Computed values

| Compound | Symmetry | Theory | Result |
|---|---|---|---|
| Ti3Nb3Ir2 | R32 | r2SCAN | theoretical band-gap energy 0.0 eV |
| BiPd3 | Pmma | r2SCAN | per-atom electron population of the occupied Pd(4d) states 9.4; occupied Pd 4d band center relative to the Fermi level -2.62 eV; per-atom electron population of the occupied Bi(6s) states 1.7; occupied Bi 6s band center relative to the Fermi level -11.20 eV; per-atom electron population of the occupied Bi(6p) states 3.0; occupied Bi 6p band center relative to the Fermi level -4.25 eV |
| Ba2Pd6ZnP | R-3m | r2SCAN | abs. cross section per particle volume (small sphere in water, 400–700 nm) 19 μm²/μm³; abs. cross section per particle volume (small sphere in water, 700–1350 nm) 4.5 μm²/μm³ |
| Sn6Fe6Y | P6/mmm | r2SCAN | average volume of yttrium atoms by Bader partitioning 15.4 Å³; average volume of iron atoms by Bader partitioning 13.7 Å³; average volume of tin atoms by Bader partitioning 21.7 Å³ |